Calculated properties

La<sub>4</sub>MnPdN<sub>4</sub> (No. 65) | r2SCAN | mass per unit volume 7.130 g cm⁻³ | mean NN distance 2.190 Å | lattice parameter along the a axis 5.316 Å | b-axis length 12.76 Å | lattice parameter c 5.307 Å | average distance from the Mn site to its 2 nearest neighbors 1.944 Å
CeNiSi (No. 194) | SevenNet-0 (machine-learned potential) | bulk modulus 104 GPa
NiPdSn2S6 (Cm) | SCAN0 | theoretical band gap E<sub>g</sub> 2.90 eV
Au<sub>8</sub>AgSn<sub>2</sub> (No. 12) | PET-OMAD-S (machine-learned potential) | heat of formation -0.04 eV atom⁻¹
Mn<sub>6</sub>FeInO<sub>2</sub> (No. 225), -3.6% biaxial strain in the (001) plane | PBEsol+DMFT | largest persistent d-electron local moment in the paramagnet 3.645 μ_B | largest equal-time local magnetic moment of any d shell 3.780 μ_B
alpha-NbO<sub>2</sub>, at 3 GPa | r2SCAN (remark: without LO-TO splitting) | highest-frequency Γ mode without LO–TO splitting 789 cm⁻¹
ordered Sc<sub>0.2</sub>Al<sub>0.8</sub>N (No. 71), -3.6% biaxial strain in the (001) plane, other dimensions held | r2SCAN | mean NN distance 1.978 Å | shortest Al–X distance (X in the first shell) 1.950 Å | largest Al–ligand distance in the first coordination shell 2.068 Å
ordered KTa<sub>0.5</sub>Nb<sub>0.5</sub>O<sub>3</sub> (No. 8), +2% uniaxial strain along [001] | PBEsol (remark: without LO-TO splitting) | highest-frequency Γ mode without LO–TO splitting 822 cm⁻¹
Cr<sub>3</sub>Fe<sub>5</sub> (No. 65) | MEAM (force field) | V/N 11.9 Å³/atom
C<sub>14</sub>H<sub>14</sub>N<sub>4</sub>O<sub>6</sub> (No. 2) | rVV10 | theoretical E<sub>g</sub>^dir 1.853 eV
NaLiV2Se3S (C2/m) | PBEsol (remark: doubtful: the gap is so narrow that the bands may be inverted) | orientationally averaged effective hole mass (harmonic average) 1.188 m0
C<sub>4</sub>H<sub>7</sub>BrINTe<sub>2</sub> (No. 9), at 3 GPa | MS-B86bl | orientationally averaged effective hole mass (harmonic average) 2.455 m0
C<sub>2</sub>H<sub>6</sub>Cd (No. 14) | r²SCAN+D3(BJ) | V/N 10.1 Å³/atom
ordered Ga<sub>0.5</sub>In<sub>0.5</sub>P<sub>0.75</sub>As<sub>0.25</sub> (No. 9) | sX-LDA (remark: doubtful: it includes the strain energy of another functional's geometry) | ΔE relative to the Cmm2 configuration 5.209 meV per atom
SnGe2SSe2 (P3m1) | PET-MAD-S 1.6 (machine-learned potential) (remark: doubtful: it relaxed to a cell whose proportions differ from the given one's by over 8%; without LO-TO splitting) | highest-frequency Γ mode without LO–TO splitting 269 cm⁻¹
AuCl<sub>3</sub> (No. 14), -0.5% uniaxial strain along [100] | HSEsol | theoretical band gap E<sub>g</sub> 2.53 eV
RhNi3Pd2 (P4/mmm) | r2SCAN | mass per unit volume 10.65 g cm⁻³ | mean NN distance 2.589 Å | lattice parameter along the a axis 2.667 Å | lattice parameter c 10.78 Å | average distance from the Ni site to its 12 nearest neighbors 2.626 Å
Ba<sub>3</sub>SSe<sub>2</sub> (No. 164), +2% biaxial strain in the (11-20) plane, other dimensions held | LDA | theoretical E<sub>g</sub>^dir 1.921 eV
LiNiI4 (P2/m) | r²SCAN-L | density of states within about 0.2 eV of the Fermi energy 0.645 states/eV per atom | degree of spin polarisation around E<sub>F</sub> 41.94 % | largest on-site spin moment 0.976 μ_B
ordered Ga<sub>0.25</sub>Al<sub>0.75</sub>P<sub>0.75</sub>As<sub>0.25</sub> (No. 156) | HSE06 | single-crystal elastic constant C33 180.8 GPa | single-crystal elastic constant C44 40.75 GPa | Hill-averaged Poisson ratio 0.256 | H<sub>V</sub> (empirical estimate) 7.516 GPa | polycrystalline longitudinal sound velocity 6.942 km/s | polycrystalline transverse sound velocity 3.977 km/s
Ba<sub>2</sub>GeO<sub>4</sub> (No. 14) | PBEsol (remark: doubtful) | orientationally averaged effective hole mass (harmonic average) 2.317 m0
GeBr<sub>3</sub> (No. 148) | HSE06+D3 | theoretical band gap E<sub>g</sub> 3.89 eV
Ti3Sn (Pm-3m), +2.4% biaxial strain in the (110) plane | PET-OMat-S (machine-learned potential) | strain energy per atom 9.854 meV per atom | half-trace of the in-plane stress tensor (compression negative) 3.825 GPa
Cr4Al11 (P-1), at 4 GPa | PBEsol+DMFT | quasiparticle mass enhancement 1.479
ordered NaSbSe<sub>0.5</sub>S<sub>1.5</sub> (No. 12) | r2SCAN | V/N 23.7 Å³/atom
V4CrFe3 (P4/mmm) | WC | density of states within about 0.2 eV of the Fermi energy 1.089 states/eV per atom | degree of spin polarisation around E<sub>F</sub> 50.51 % | largest on-site spin moment 0.864 μ_B
ordered Ta<sub>1.5</sub>Nb<sub>0.5</sub>WCo (No. 25) | HSE12s (remark: doubtful: a missing or small moment may come from starting with too little spin, or none) | density of states within about 0.2 eV of the Fermi energy 0.533 states/eV per atom
YCuO<sub>3</sub> (No. 167), -0.8% biaxial strain in the (0001) plane | HSE06 | theoretical band gap E<sub>g</sub> 0.00 eV
CaMgV<sub>2</sub>O<sub>7</sub> (No. 5) | r²SCAN+D3(BJ)-ATM | electron effective mass 2.73 m0
Cu<sub>2</sub>CoI<sub>4</sub> (No. 42) | HLE16 | optical absorption threshold at 10 per micron 1.150 eV | reflectance at 589 nm 11.74 % | RI at 589 nm 1.750 | absorption index k at 589 nm 0.607 | RI at 193 nm 2.169 | absorption index k at 193 nm 0.766
Pd2CuGe (Fm-3m) | SevenNet-l3i5 (machine-learned potential) (remark: without LO-TO splitting) | highest-frequency Γ mode without LO–TO splitting 154 cm⁻¹
Bi<sub>2</sub>Sn<sub>3</sub>Sb<sub>6</sub> (No. 160) | vdW-DF-cx (remark: doubtful: it includes the strain energy of another functional's geometry) | heat of formation -0.02 eV atom⁻¹